Computed values

1. NbTiSiGe [Pmmm]: WC density of electronic states g(E) within roughly 0.2 eV on either side of the Fermi level 0.612 states/eV per atom, avg. Fermi velocity v_F 4.589 10⁵ m/s
2. Fe5NiSnGe [Amm2]: BLYP density of electronic states g(E) within roughly 0.2 eV on either side of the Fermi level 0.649 states/eV per atom, spin polarization near the Fermi level -13.26 %, maximum site-projected spin moment 2.417 μ_B
3. HfZr3N4 [C2/m], +2.4% uniaxial strain along [010]: rev-vdW-DF2 density of electronic states g(E) within roughly 0.2 eV on either side of the Fermi level 0.317 states/eV per atom
4. theta-TaN, -2% biaxial strain parallel to (0001): LAK density of electronic states g(E) within roughly 0.2 eV on either side of the Fermi level 0.022 states/eV per atom, strain-induced change in total energy 24.01 meV/atom, average in-plane stress (tensile positive) -17.82 GPa
5. CoCu [Cmmm], at a pressure of 10 GPa: PBE density of electronic states g(E) within roughly 0.2 eV on either side of the Fermi level 0.954 states/eV per atom, avg. Fermi velocity v_F 3.279 10⁵ m/s, spin polarization near the Fermi level -64.80 %, maximum site-projected spin moment 1.613 μ_B
6. TiSn2S3Se3 [P3m1], -1.6% biaxial strain in the (0001) plane: rev-vdW-DF2 density of electronic states g(E) within roughly 0.2 eV on either side of the Fermi level 0.097 states/eV per atom, strain-induced change in total energy 5.497 meV/atom, average in-plane stress (tensile positive) -2.315 GPa
7. Fe [Fm-3m]: LDA (remark: doubtful) density of electronic states g(E) within roughly 0.2 eV on either side of the Fermi level 1.560 states/eV per atom, avg. Fermi velocity v_F 3.870 10⁵ m/s, Hill shear modulus 206.9 GPa, E_Hill 517.8 GPa, elastic stiffness coefficient c11 514.6 GPa, elastic stiffness coefficient c12 263.4 GPa [experiment: Fe (bcc, Im-3m): Young's modulus 211 GPa; Fe (α, Im-3m): shear modulus 81.4 GPa]
8. α-WB [I41/amd], -0.8% biaxial strain in the (001) plane: r2SCAN density of electronic states g(E) within roughly 0.2 eV on either side of the Fermi level 0.282 states/eV per atom, strain-induced change in total energy 2.740 meV/atom, average in-plane stress (tensile positive) -5.101 GPa
9. Co3Ni3PdZn [P4mm], -1.5% biaxial strain parallel to (110): LDA density of electronic states g(E) within roughly 0.2 eV on either side of the Fermi level 1.231 states/eV per atom, spin polarization near the Fermi level -71.80 %, maximum site-projected spin moment 1.668 μ_B
10. SnBiSbSe4 [R3m], +1% uniaxial strain along [0001]: PBEsol density of electronic states g(E) within roughly 0.2 eV on either side of the Fermi level 0.322 states/eV per atom, strain-induced change in total energy 0.280 meV/atom, tension-positive uniaxial stress 0.224 GPa
11. TaW6Mo [R-3m], sheared by +2.25% between the [0001] and [1-100] axes: r2SCAN density of electronic states g(E) within roughly 0.2 eV on either side of the Fermi level 0.350 states/eV per atom, strain-induced change in total energy 4.115 meV/atom, shear stress 3.599 GPa
12. ordered Hf0.5Ti0.5N [P-6m2]: r2SCAN+rVV10 density of electronic states g(E) within roughly 0.2 eV on either side of the Fermi level 0.471 states/eV per atom, avg. Fermi velocity v_F 3.128 10⁵ m/s, spin polarization near the Fermi level 23.97 %, maximum site-projected spin moment 0.611 μ_B